Calculated properties

1. HCHO adsorbed on Ru(0001) precovered with 1.3 hfac per nm², 1.59 nm² cell, hfac: hexafluoroacetylacetonate: r2SCAN+rVV10//rev-vdW-DF2 (remark: the same calculation in rev-vdW-DF2 missed its lab check on clean surfaces) adsorption energy E_ads (negative = bound) -1.66 eV
2. OH adsorbed on fluorinated wurtzite ZnO(0001), with 5.6 bridging F per nm², coverage 0.92 per nm², intact: rev-vdW-DF2//r2SCAN+rVV10 (remark: not checked against measurements; a self-trapped state could be lower; the gap nearly closes, so it's sensitive to the cell and method; the slab has an unscreened polarization field) adsorption energy (negative if bound) -2.06 eV